| crystal | case | theory | calculated Eg [eV] |
|---|---|---|---|
| ReWS4 | freestanding sheet, +2% uniaxial strain along the shortest lattice vector | MS2 | 0.00 |